Simulation summary

Crystal, Space group, Case, Method, Result
rhombohedral Ru₅Co, R32, "(10-10)-oriented surface, 4.0 Å film", PBEsol, total magnetic moment per atom 0.28 μ_B/atom
trigonal Y₂SSeH₂, P-3m1, "(11-20)-oriented surface, 5.6 Å film", HISS, computed lowest direct band-gap energy E_dir 3.025 eV
orthorhombic Sc₅Bi, Cmmm, "(010)-oriented surface, 13.9 Å film", HSE06, work function 3.61 eV
Ti3AgCu4, Pmm2, "neutral Ti vacancy (next to 2 Ag, 7 Cu and 3 Ti), 32-atom cell", r²SCAN, mean radial shift ⟨Δr⟩ of the defect's first neighbours (negative if inward) -0.056 Å; greatest distance moved by any host atom 0.905 Å